{"formula": "calcite CaCO3", "sg": "R-3c", "xc": "HSE06 hybrid DFT", "calculated electronic band gap [eV]": 7.2}
{"formula": "Ca3Mg5F16", "sg": "P2/c", "xc": "r2SCAN+rVV10", "calculated electronic band gap [eV]": 7.5}
{"formula": "Bi4Ge5HO14(BO3)", "sg": "P1", "xc": "r2SCANh", "calculated electronic band gap [eV]": 4.7}
{"formula": "Cu2In3Sn", "sg": "Fmm2", "xc": "r2SCAN meta-GGA", "calculated electronic band gap [eV]": 0.0}